When the band of the wag of SiH2 bonded to Si (mixed with the wag of H bonded to two Si; one mode per cell) at the reacting site after the step Si2H6(g) → Si2H5* + H* (at the two atoms of one dimer (bare Si and bare Ge)) on Si(001)-2×1 surface without adsorbates (cell covering 2.4 square nanometres) is calculated with PBEsol (remark: not checked against measurements; the product may have lower forms), the out-of-plane IR intensity per cell is 22 km/mol.
When the band of the O-H stretch of OH bonded to Si (one mode per cell) at the reacting site after the step O-H* + Mo(NtBu)2(NMe2)2 → O-Mo(NtBu)2(NMe2)* + HNMe2 on α-cristobalite SiO2(101) surface with 4.9 single silanol groups per nm² (cell covering 1.6 square nanometres) is calculated with PBEsol (remark: not checked against measurements; the product may have lower forms; rough, from few k-points), the IR band intensity per simulation cell (sum over both field directions parallel to the surface) is 330 km/mol.
We ran rev-vdW-DF2 on the band of the N-H stretch of hydrogen-bonded NH bonded to two Si (one mode per cell) at the reacting site after the step N-HfCl3* + NH3 → N-HfCl2(NH2)* + HCl (earlier: HfCl4 binds at N-H and loses Cl as HCl) on β-Si3N4(0001) with 6.0 NH2 and 6.0 NH per nm² (1.5 nm² cell) (remark: not checked against measurements; the product may have lower forms) and found that its out-of-plane IR intensity per cell is 42 km/mol.